Computed values

Task: estimate the r²SCAN result for the molybdenum gallium germanide MoGaGe (space group No. 153).
Answer: resistivity times mean free path along worst axis 23.2 ×10⁻¹⁶ Ω m²

Q: What does r²SCAN give for the calcium silver silicide Ca3Ag4Si4 (space group No. 71)?
A: The resistivity times mean free path along worst axis is 18.6 ×10⁻¹⁶ Ω m².

Q: What does r²SCAN give for Co2NbGa intermetallic (space group No. 194)?
A: The resistivity times mean free path along worst axis is 50.1 ×10⁻¹⁶ Ω m².

Task: estimate the r²SCAN result for Ba2In3GaAl4 (space group P-4m2).
Answer: resistivity times mean free path along worst axis 77.4 ×10⁻¹⁶ Ω m²

Task: estimate the r²SCAN result for C2La2O (space group No. 15).
Answer: resistivity times mean free path along worst axis 307 ×10⁻¹⁶ Ω m²

Task: estimate the r²SCAN result for Co4NiRhIr2 intermetallic (space group No. 123).
Answer: resistivity times mean free path along worst axis 9.39 ×10⁻¹⁶ Ω m² and spin polarisation of current 25 %

Q: What does r²SCAN give for Co2RuGaC (space group P4/mmm)?
A: The resistivity times mean free path along worst axis is 36.2 ×10⁻¹⁶ Ω m².

Q: What does r²SCAN give for HfRhSi (space group Pnma)?
A: The resistivity times mean free path along worst axis is 21.7 ×10⁻¹⁶ Ω m².

Task: estimate the r²SCAN result for La2Mg3Pd2Al intermetallic (space group No. 8).
Answer: resistivity times mean free path along worst axis 37.8 ×10⁻¹⁶ Ω m²

Q: What does r²SCAN give for La3RuC4 (space group C2/m)?
A: The resistivity times mean free path along worst axis is 38.2 ×10⁻¹⁶ Ω m².

Q: What does r²SCAN give for LaYIrGa intermetallic (space group No. 38)?
A: The resistivity times mean free path along worst axis is 28.2 ×10⁻¹⁶ Ω m².

Q: What does r²SCAN give for TmIr3B2 (space group P6/mmm)?
A: The resistivity times mean free path along worst axis is 25.7 ×10⁻¹⁶ Ω m².

Q: What does r2SCAN+rVV10 give for the thallium americium selenide Tl3AmSe3 (space group No. 11)?
A: The resistivity times mean free path along worst axis is 498 ×10⁻¹⁶ Ω m² and the spin polarisation of current is 100 %.

Task: estimate the r²SCAN result for La2IrPt intermetallic (space group No. 11).
Answer: resistivity times mean free path along worst axis 19.6 ×10⁻¹⁶ Ω m²

Q: What does r²SCAN give for Rh2Ir (space group P-3m1)?
A: The resistivity times mean free path along worst axis is 4.56 ×10⁻¹⁶ Ω m².

Task: estimate the r²SCAN result for AsBaO6Te (space group No. 149).
Answer: resistivity times mean free path along worst axis 477 ×10⁻¹⁶ Ω m² and spin polarisation of current -43 %